With GGA-PBEsol, we obtain for ZnCd2BeTe4 (R3m) (+3% biaxial strain in the (0001) plane, other dimensions held) an energy relative to the unstrained structure of 15.74 meV atom⁻¹ and a mean in-plane normal stress in the tension-positive convention of 2.682 GPa.

With AM05, we obtain for Bi2O2Se (I4/mmm) (+1% uniaxial strain along [100], other dimensions held) an energy relative to the unstrained structure of 0.820 meV atom⁻¹ and a stress along the uniaxial loading direction (positive for tension) of 1.594 GPa.

With TPSS, we obtain for InSb (+1.5% biaxial strain in the (111) plane) an energy relative to the unstrained structure of 3.136 meV atom⁻¹ and a mean in-plane normal stress in the tension-positive convention of 1.156 GPa.

Calculations on LiO (P42/mnm) (+0.8% uniaxial strain along [100]) with BLYP yield an energy relative to the unstrained structure of 0.013 meV atom⁻¹ and a stress along the uniaxial loading direction (positive for tension) of 0.121 GPa.

Calculations on ReBa2H7 (Cm) (-1.6% biaxial strain in the (001) plane) with r²SCAN yield an energy relative to the unstrained structure of 1.804 meV atom⁻¹ and a mean in-plane normal stress in the tension-positive convention of -1.262 GPa.

Calculations on Sc2O2Se (P-3m1) (-3% uniaxial strain along [0001], other dimensions held) with MS-PBEl yield an energy relative to the unstrained structure of 11.04 meV atom⁻¹ and a stress along the uniaxial loading direction (positive for tension) of -7.518 GPa.

With r²SCAN, we obtain for arsenopyrite-type IrN2 (+1.5% uniaxial strain along [100]) an energy relative to the unstrained structure of 4.576 meV atom⁻¹ and a stress along the uniaxial loading direction (positive for tension) of 10.52 GPa.

With PET-OMAD-S (machine-learned potential), we obtain for Ge2Si (I-4m2) (+4.5% shear strain between [001] and [110]) an energy relative to the unstrained structure of 7.517 meV atom⁻¹ and a shear component of the stress tensor of 2.429 GPa.

Calculations on cubic K2CsSb (-3% biaxial strain in the (001) plane, other dimensions held) with PET-OMat-S+D3(BJ) (machine-learned potential) yield an energy relative to the unstrained structure of 8.149 meV atom⁻¹ and a mean in-plane normal stress in the tension-positive convention of -1.185 GPa.

Calculations on AlSb (P42/mnm) (-1.5% uniaxial strain along [110], other dimensions held) with GGA-PBEsol yield an energy relative to the unstrained structure of 1.561 meV atom⁻¹ and a stress along the uniaxial loading direction (positive for tension) of -1.032 GPa.

With r2SCAN+SOC, we obtain for WN2 (P-6m2) (+1.2% biaxial strain in the (10-10) plane) an energy relative to the unstrained structure of 8.030 meV atom⁻¹ and a mean in-plane normal stress in the tension-positive convention of 10.68 GPa.

Calculations on ordered Rb0.8K0.2H (R-3m) (-1% biaxial strain in the (0001) plane) with BEEF-vdW yield an energy relative to the unstrained structure of 0.554 meV atom⁻¹ and a mean in-plane normal stress in the tension-positive convention of -0.262 GPa.

Calculations on TiO2-II (Pbcn) (-1.5% biaxial strain in the (001) plane) with MACE-MPA-0 (machine-learned potential) yield an energy relative to the unstrained structure of 4.661 meV atom⁻¹ and a mean in-plane normal stress in the tension-positive convention of -4.851 GPa.

Calculations on Al6P2AsSb3 (P3m1) (-3% biaxial strain in the (11-20) plane) with PET-OMAD-S (machine-learned potential) yield an energy relative to the unstrained structure of 15.92 meV atom⁻¹ and a mean in-plane normal stress in the tension-positive convention of -3.338 GPa.

Calculations on CuBa4LiC2O10 (I-42m) (-0.75% uniaxial strain along [100]) with PET-OMAD-S+D3(BJ) (machine-learned potential) yield an energy relative to the unstrained structure of 0.307 meV atom⁻¹ and a stress along the uniaxial loading direction (positive for tension) of -0.995 GPa.

With SCAN, we obtain for AlIn2N3 (P-3m1) (-2.4% biaxial strain in the (0001) plane, other dimensions held) an energy relative to the unstrained structure of 25.05 meV atom⁻¹ and a mean in-plane normal stress in the tension-positive convention of -14.49 GPa.

Calculations on ordered Cd0.25Zn0.75Se0.5Te0.5 (Cm) (+2.4% biaxial strain in the (001) plane) with PET-MAD-S 1.6+D3(BJ) (machine-learned potential) yield an energy relative to the unstrained structure of 7.166 meV atom⁻¹ and a mean in-plane normal stress in the tension-positive convention of 1.743 GPa.

With HSE, we obtain for GeSi5C2 (Pmm2) (+3.6% uniaxial strain along [100]) an energy relative to the unstrained structure of 13.56 meV atom⁻¹ and a stress along the uniaxial loading direction (positive for tension) of 7.972 GPa.

With SevenNet-l3i5 (machine-learned potential), we obtain for Al2PdIr2FeTi2 (P-4m2) (-1% biaxial strain in the (001) plane) an energy relative to the unstrained structure of 0.553 meV atom⁻¹ and a mean in-plane normal stress in the tension-positive convention of -0.555 GPa.

With PET-OMat-S (machine-learned potential), we obtain for ordered CaIn1.5Ga0.5Te4 (Pm) (+2.4% biaxial strain in the (010) plane) an energy relative to the unstrained structure of 6.284 meV atom⁻¹ and a mean in-plane normal stress in the tension-positive convention of 1.125 GPa.

With rMS-RPBEl, we obtain for Pt3Pd (I4/mmm) (+3% biaxial strain in the (001) plane) (remark: doubtful) an energy relative to the unstrained structure of 13.00 meV atom⁻¹.

Calculations on GaSnCsF6 (P1) (-2.4% uniaxial strain along [001]) with PET-MAD-S 1.6+D3(BJ) (machine-learned potential) yield an energy relative to the unstrained structure of 0.432 meV atom⁻¹ and a stress along the uniaxial loading direction (positive for tension) of -0.336 GPa.

Calculations on Ga4HgP4Se (R3m) (+0.75% biaxial strain in the (0001) plane) with PET-MAD-S 1.6 (machine-learned potential) yield an energy relative to the unstrained structure of 1.136 meV atom⁻¹ and a mean in-plane normal stress in the tension-positive convention of 1.119 GPa.

With PET-MAD-S 1.6 (machine-learned potential), we obtain for Hg2LiBSe4 (I-4) (-3% biaxial strain in the (001) plane) an energy relative to the unstrained structure of 10.48 meV atom⁻¹ and a mean in-plane normal stress in the tension-positive convention of -2.499 GPa.